Cm InGa3N4(010) [wurtzite (11-20)] on I4/m CsAgO(100) by r²SCAN+rVV10 with HSE06 band edges -> valence band offset E$_v$(InGa$_3$N$_4$) − E$_v$(CsAgO) -0.85 eV, conduction band offset E$_c$(InGa$_3$N$_4$) − E$_c$(CsAgO) -1.39 eV